First-principles data

When CaCu₂In (R3̄m) is calculated with DFT (r2SCAN), the net moment is 0.00 μB/atom.
When Mg₂OsH₄ (Cmcm) is calculated with r²SCANh, the net moment is 0.00 μB/atom.
We ran r²SCAN+rVV10 on Ni₂Te (P3̄m1) and found that its net moment is 0.00 μB/atom.
When CuMn2O5(OH) (Pmn21) is calculated with r²SCAN+rVV10, the net moment is 0.00 μB/atom.
We ran DFT (PBE) on ZrCl₂ (Pnma) and found that its net moment is 0.00 μB/atom.
When B2 ZrPt is calculated with DFT (r2SCAN), the net moment is 0.00 μB/atom.
When YBeO₂F (Cmcm) is calculated with DFT (r2SCAN), the net moment is 0.00 μB/atom.
We ran r²SCAN+U on Co₂O₃ (Pbcn) and found that its net moment is 0.00 μB/atom.
When NaB₂F₇ (R3̄) is calculated with DFT (r2SCAN), the net moment is 0.00 μB/atom.
We ran r²SCAN+D4 on Br₂O (I4₁/amd) and found that its net moment is 0.00 μB/atom.
We ran DFT (r2SCAN) on BaSrBiScO₆ (F4̄3m) and found that its net moment is 0.00 μB/atom.
We ran DFT (r2SCAN) on BaAg₂TiSe₄ (P2/c) and found that its net moment is 0.00 μB/atom.
We ran DFT (r2SCAN) on U4BeBN2 (R3m) (remark: the magnetic order is undecided) and found that its net moment is 0.73 μB/atom.
We ran DFT (r2SCAN) on WPt2Zn (P4/mmm) and found that its net moment is 0.00 μB/atom.
We ran DFT (r2SCAN) on LaAsO₃ (P2₁/m) and found that its net moment is 0.00 μB/atom.
We ran r²SCAN0 on SrBe₂F₆ (P2) and found that its net moment is 0.00 μB/atom.
We ran r²SCAN+U on NiSc₂TiO₆ (R3) and found that its net moment is 0.20 μB/atom.
When LiCrVF₆ (P3̄1c) is calculated with DFT (PBE), the net moment is 0.67 μB/atom.
When SbOF (P2₁2₁2₁) is calculated with DFT (r2SCAN), the net moment is 0.00 μB/atom.
We ran r²SCAN+U on CuCrO₄ (P4/nmm) and found that its net moment is 0.00 μB/atom.
We ran DFT (r2SCAN) on AlB2-type VB₂ (P6/mmm) and found that its net moment is 0.00 μB/atom.
We ran DFT (PBE) on EuIr2Si2 (I4/mmm) and found that its net moment is 1.36 μB/atom.
We ran DFT (r2SCAN) on CsNaS (P213) and found that its net moment is 0.00 μB/atom.
When Sr₇Pt₃ (P6₃mc) is calculated with DFT (PBE), the net moment is 0.00 μB/atom.
When C₂N₄TeS (Pc) is calculated with r²SCAN+D4, the net moment is 0.00 μB/atom.
When SmHS (P6̄m2) is calculated with DFT (r2SCAN) (remark: 4f moments left out), the net moment is 0.00 μB/atom.
We ran r²SCAN+rVV10 on TaO₂Cl₂ (P2/c) and found that its net moment is 0.00 μB/atom.
When gray antimony (Sb) is calculated with r²SCAN+rVV10, the net moment is 0.00 μB/atom.
When NdPtGe (Imm2) is calculated with DFT (PBE) (remark: 4f moments left out), the net moment is 0.00 μB/atom.
When Mg2ZnMoO6 (R3) is calculated with r²SCANh, the net moment is 0.00 μB/atom.
When Li₅TaO₅ (I4̄) is calculated with r²SCANh, the net moment is 0.00 μB/atom.
We ran DFT (r2SCAN) on Ag₃Pb(PO₄)₂ (C2/m) and found that its net moment is 0.00 μB/atom.